| Compound | Space group | System | Functional | Strain energy [meV/atom] | Average in-plane normal stress (+ tensile, − compressive) [GPa] |
|---|---|---|---|---|---|
| InGa$_5$P$_5$Sb | P3m1 | (0001) in-plane biaxial strain of -1.2% | GFN1-xTB (tight binding) | 3.178 | -1.828 |